We ran r2SCAN, from the optical spectrum on cubic Mg-Tl-Pb compound Mg<sub>4</sub>TlPb<sub>3</sub> [Im-3m, cubic] and found that its free-carrier plasma energy is 7.64 eV.
We ran r2SCAN, from the optical spectrum on monoclinic Mo<sub>3</sub>O<sub>7</sub>F<sub>2</sub> [C2, monoclinic] and found that its free-carrier plasma energy is 4.18 eV.
When hexagonal scandium silicide Sc<sub>3</sub>Si<sub>5</sub> [P-62m, hexagonal] is calculated with r2SCAN, from the optical spectrum, the free-carrier plasma energy is 3.40 eV.
We ran r2SCAN+rVV10, from the optical spectrum on cubic indium hafnium sulfide In<sub>6</sub>HfS<sub>8</sub> [Fm-3m, cubic] and found that its free-carrier plasma energy is 3.94 eV.
When rhombohedral scandium zirconium nitride Sc<sub>20</sub>Zr<sub>7</sub>N<sub>26</sub> [R3m, rhombohedral] (wavelength: 555, thickness: 200) is calculated with PBEsol, from the optical spectrum, the free-carrier plasma energy is 3.90 eV.
When tetragonal tantalum nitride Ta<sub>4</sub>N<sub>5</sub> [I4/m, tetragonal] is calculated with r2SCAN+rVV10, from the optical spectrum, the free-carrier plasma energy is 5.38 eV.
When orthorhombic strontium indium oxide SrIn<sub>4</sub>O<sub>6</sub> [Cmcm, orthorhombic] is calculated with r2SCAN, from the optical spectrum, the free-carrier plasma energy is 2.60 eV.
We ran r2SCAN, from the optical spectrum on tetragonal barium strontium oxide Ba<sub>4</sub>SrO<sub>4</sub> [I4/m, tetragonal] and found that its free-carrier plasma energy is 2.09 eV.
We ran r2SCAN, from the optical spectrum on trigonal Zr<sub>3</sub>C<sub>2</sub>Cl<sub>2</sub> [P-3m1, trigonal] and found that its free-carrier plasma energy is 2.91 eV.
We ran r2SCAN, from the optical spectrum on tetragonal barium niobium tungsten oxide Ba<sub>3</sub>Nb<sub>3</sub>W<sub>2</sub>O<sub>15</sub> [P4/m, tetragonal] and found that its free-carrier plasma energy is 2.69 eV.
We ran r2SCAN+rVV10, from the optical spectrum on tetragonal SnSbTe [P4/nmm, tetragonal] and found that its free-carrier plasma energy is 6.04 eV.
When trigonal LiPo<sub>4</sub>Te<sub>3</sub> [P3<sub>1</sub>21, trigonal] (wavelength: 633, thickness: 10) is calculated with r2SCAN, from the optical spectrum, the free-carrier plasma energy is 5.29 eV.
When PtAuTe4 [P2/m] is calculated with r2SCAN+rVV10, from the optical spectrum, the free-carrier plasma energy is 4.54 eV.
When cubic calcium thorium phosphide CaTh<sub>3</sub>P<sub>4</sub> [Pm-3m, cubic] is calculated with r2SCAN, from the optical spectrum, the free-carrier plasma energy is 4.17 eV.
When rhombohedral Li-Sn compound Li<sub>5</sub>Sn<sub>2</sub> [R-3m, rhombohedral] is calculated with r2SCAN, from the optical spectrum, the free-carrier plasma energy is 4.23 eV.
When trigonal sodium barium nitride Na<sub>3</sub>Ba<sub>2</sub>N [P-3m1, trigonal] is calculated with r2SCAN, from the optical spectrum, the free-carrier plasma energy is 3.45 eV.
When orthorhombic Mg-Ag-Ga compound MgAgGa [Pnma, orthorhombic] is calculated with r2SCAN, from the optical spectrum, the free-carrier plasma energy is 5.44 eV.
When monoclinic Ta<sub>3</sub>SeS<sub>8</sub> [P2<sub>1</sub>/m, monoclinic] is calculated with r2SCAN, from the optical spectrum, the free-carrier plasma energy is 2.07 eV.
We ran r2SCAN, from the optical spectrum on orthorhombic Pd-Cu-Zn-Al compound Pd<sub>2</sub>CuZn<sub>2</sub>Al [P2<sub>1</sub>2<sub>1</sub>2<sub>1</sub>, orthorhombic] and found that its free-carrier plasma energy is 4.04 eV.
When Mg5PdSi [P4/mmm] is calculated with r2SCAN, from the optical spectrum, the free-carrier plasma energy is 4.42 eV.
When trigonal copper zinc iron sulfide Cu<sub>5</sub>Zn<sub>3</sub>FeS<sub>9</sub> [P31m, trigonal] (wavelength: 555, thickness: 200) is calculated with r2SCAN, from the optical spectrum, the free-carrier plasma energy is 2.65 eV.
We ran r2SCAN+rVV10, from the optical spectrum on trigonal indium tin antimonide InSn<sub>4</sub>Sb<sub>7</sub> [P-3m1, trigonal] and found that its free-carrier plasma energy is 6.95 eV.
We ran r2SCAN, from the optical spectrum on cubic copper scandium sulfide CuSc<sub>6</sub>S<sub>8</sub> [Fm-3m, cubic] and found that its free-carrier plasma energy is 4.04 eV.
We ran r2SCAN+rVV10, from the optical spectrum on orthorhombic LiMg<sub>4</sub>Pd<sub>4</sub>GeSb<sub>3</sub> [Pmm2, orthorhombic] and found that its free-carrier plasma energy is 3.28 eV.